First-principles data

ordered In0.5Al0.5P in P-4m2, tetragonal, titanium in an interstitial position (Ti_i) | DFT-HSE06 | shortest Ti–P bond length, q = +3: 2.41 Å | shortest Ti–P bond length, q = +2: 2.42 Å | shortest Ti–Al bond length, q = +1: 2.64 Å | shortest Ti–P bond length, q = 0: 2.52 Å